Computed values

Formula & Symmetry & Functional & Remark & Energy of formation [eV per atom] \\
\hline
Ta6W5Nb & Immm & r²SCAN+rVV10 & - & -0.08 \\
alpha-CsPbBr3 & - & r2SCAN & - & -1.60 \\
SrPtSn2 & Cmcm & AM05 & doubtful: it includes the strain energy of another functional's geometry & -0.72 \\
NaAg3VTe4 & P-43m & LDA & doubtful: it includes the strain energy of another functional's geometry & -0.15 \\
MgIn2ZnSn2 & Ibam & r2SCAN & - & 0.02 \\
Sn4SbAs2 & P1 & HSE06 & - & 0.03 \\
LuV2 & P6/mmm & LDA & - & 0.43 \\
Ca6Cd2N & Fm-3m & BEEF-vdW & - & -0.44 \\
Hf4SnSSe9 & Cm & rev-vdW-DF2 & - & -1.15 \\
Si3CoPt4 & C2/m & PBEsol & - & -0.47 \\
ZrPd2Al & P6_3/mmc & r2SCAN & - & -0.87 \\
TiGa3 & Pm-3m & SCAN & - & -0.39 \\